Computed values

Calculations on Ni3Pd (space group R-3m) with PBEsol+DMFT yield a maximum long-time d-shell magnetic moment in the paramagnetic phase of 0.449 μB, a max. instantaneous d moment of 1.054 μB and a quasiparticle mass enhancement of 2.603.